DFT results

| compound | case | method | remark | Ti 2p3/2 CLS relative to the substrate component [eV] | core-hole screening contribution to the Ti 2p3/2 BE shift relative to the substrate signal [eV] |
|---|---|---|---|---|---|
| bare TiN(100) surface | surface Ti atom (bonded to 5 N, and to F of the adsorbate; level with the adsorbate-free surface's top heavy atom; one of 4 alike) beside the adsorbed product of the step MoF6 → MoF5* + F*, coverage 0.86 per nm² | r2SCAN ΔSCF on r2SCAN+rVV10 geometries | its lab check passed, but had no case like this; the program warned about the relaxation's electronic state; may be in another magnetic state; the product may have lower forms; may include a change of magnetic state | -0.98 | -1.41 |